a (110)-oriented CaIrO3-type NaCoF3 surface (5.7 Å thin film) was studied in r2SCAN+rVV10, where its largest single-site spin moment (m_max) equals 2.626 μ_B.
a (001)-oriented monoclinic CoGeO3 surface in No. 15 (4.9 Å thin film) was studied in GAM, where its largest single-site spin moment (m_max) equals 2.608 μ_B.
Within N12, Sc3RhCo2 in P4/mmm is found to have a largest single-site spin moment (m_max) of 0.000 μ_B.
Within optPBE-vdW, a (100)-oriented tetragonal Cs2ReFBr5 surface in No. 107 (14.9 Å thin film) (remark: not the ground state) is found to have a largest single-site spin moment (m_max) of 2.365 μ_B.
Within r2SCAN+rVV10, a (100)-oriented monoclinic BaCoTe2O8 surface in No. 12 (12.7 Å thin film) is found to have a largest single-site spin moment (m_max) of 2.598 μ_B.
A (010) film of Fe2P2O7 (about 12 Å thick) was studied in HSE06, where its largest single-site spin moment (m_max) equals 3.590 μ_B.
Within PBEsol, MgMn2SnO6 in R3 is found to have a largest single-site spin moment (m_max) of 3.718 μ_B.
a (100)-oriented monoclinic SrCuNiF6 surface in No. 5 (8.1 Å thin film) was studied in HISS, where its largest single-site spin moment (m_max) equals 1.806 μ_B.